First-principles data

With PBEsol, we obtain for SnHf2SiO8 (I-4m2) a hole effective mass (harmonic mean over directions) of 3.504 m_e.

Calculations on MoWO6 (Pmc21) with r2SCAN yield a hole effective mass (harmonic mean over directions) of 1.725 m_e.

Calculations on Sc3In4GaBAl3N12 (P3) with r2SCAN yield a hole effective mass (harmonic mean over directions) of 0.756 m_e and an energy relative to the composition-weighted average of Sc3Ga5BAl3N12 and Sc3In5BAl3N12 in their P31m forms of -6.003 meV/atom.

With revPBE+D3, we obtain for ZnCdBe2Se4 (Cm) a hole effective mass (harmonic mean over directions) of 0.381 m_e.